First-principles data

r²SCAN+rVV10 with HSE06 band edges predicts that a film of Sn(100) on LiGaO2(100) has an electron Schottky barrier of 1.44 eV.
r²SCAN+rVV10 with HSE06 band edges predicts that P63/mmc Re(10-11) on I23 Bi12GeO20(110) (remark: this method failed a lab check: a barrier's change between two metals on one substrate) has an electron Schottky barrier of 0.98 eV.
r²SCAN with hybrid band edges predicts that 4H-SiC covered by Hf0.9Si0.1O1.45N0.36 (remark: a learned potential made the glass; this method failed a lab check: barrier for electrons) has a barrier height for electrons going from 4H-SiC to Hf0.9Si0.1O1.45N0.36 of 0.575 eV.
r²SCAN with hybrid band edges predicts that amorphous BaO on SiGe (remark: a learned potential made the glass; this method failed its lab check) has a barrier height for electrons going from SiGe to BaO of 1.132 eV.
r²SCAN with HSE06 band edges gives ZnSe(110) covered by SrSi (remark: this method failed its lab check) an electron Schottky barrier of 0.07 eV and a hole Schottky barrier of 2.22 eV.
r²SCAN+rVV10 with HSE06 band edges predicts that single-layer BiOI supported on Pt(111) (remark: this method failed a lab check: a barrier's change between two contacts, against spectra) has an electron Schottky barrier of -0.204 eV.
r²SCAN with HSE06 band edges predicts that GaN(10-10) covered by Mg2La (remark: this method failed its lab check) has an electron Schottky barrier of 1.07 eV and a hole Schottky barrier of 2.08 eV.
r²SCAN+rVV10 with HSE06 band edges predicts that a film of hexagonal SrAg5(10-10) on orthorhombic PdSe2(001) (remark: this method failed a lab check: a barrier's change between two metals on one substrate) has an electron Schottky barrier of 0.29 eV.
r²SCAN+rVV10 with HSE06 band edges predicts that a film of monoclinic HfTe3(001) on cubic Ge(100) (remark: this method failed a lab check: a barrier's change between two metals on one substrate) has an electron Schottky barrier of 0.09 eV and a hole Schottky barrier of 0.58 eV.
r²SCAN with HSE06 band edges predicts that InGaP2(001) covered by LaGe (remark: this method failed its lab check) has an electron Schottky barrier of 0.08 eV.
r²SCAN+rVV10 with HSE06 band edges gives a film of hexagonal YSi2(10-10) on cubic Bi4Si3O12(110) (remark: this method failed a lab check: a barrier's change between two metals on one substrate) an electron Schottky barrier of 1.80 eV.
r²SCAN with HSE06 band edges gives InAlAs2(001) covered by W (remark: this method failed a lab check: a barrier's change between two contacts on one III–V crystal; this method failed a lab check: a barrier's change between two nitrides or other such compounds on Si or Ge) an electron Schottky barrier of 0.53 eV and a hole Schottky barrier of 0.83 eV.